DFT results

NiP<sub>4</sub> [C2/m] | r2SCAN | electronic DOS at the Fermi energy: 0.52 per eV per atom